DFT results

Task: estimate the r²SCAN+rVV10 result for the reaction Ge-O + CH3OH → Ge-OCH3 + H-O of one molecule with one Ge-O bond in amorphous GeO2 (at one 1.74 Å bond picked as typical, with the attacked Ge bonded to 4 O, and the leaving O to 2 Ge at an angle of 126° to the bond, with the molecule beside it, before it reacts) (remark: a learned potential made the glass; other bonds change too).
Answer: distance from the attacked Ge to the leaving O 1.75 Å, distance from the attacked Ge to the molecule's O 3.88 Å, distance from the molecule's O to the transferred H 0.97 Å and distance from the leaving O to the transferred H 4.12 Å